DFT results

r2SCAN+rVV10 gives one molybdenum atom on an unsupported, defect-free monolayer of 1T-PtSe<sub>2</sub> (at its adsorption site) (remark: this method missed its lab check) a distance from the sheet's mid-plane of 2.91 Å.

r2SCAN+rVV10 predicts that a single Pt atom on unsupported graphene with a 5-7-7-5 Stone-Wales defect (at its adsorption site) (remark: this method missed its lab check) has a distance from the sheet's mid-plane of 2.14 Å.

r2SCAN+rVV10 gives one Ni atom adsorbed on 4% biaxially tensile-strained free-standing monolayer h-BN with a single B vacancy (at the saddle point for penetration through the sheet) a distance from the sheet's mid-plane of 0.00 Å, a Bader charge of Ni of 1.15 e, a Hirshfeld moment of Ni of 1.81 μB, a net spin moment of 3 μB, a shortest Ni-N distance of 1.75 Å and a deformation energy of the sheet of 0.30 eV.

r2SCAN+rVV10 predicts that single Cr atom on freestanding 1H-phase MoSe<sub>2</sub> monolayer with two Se vacancies on opposite faces at nearest sites (at its adsorption site) (remark: this method missed its lab check) has a distance from the sheet's mid-plane of 2.16 Å.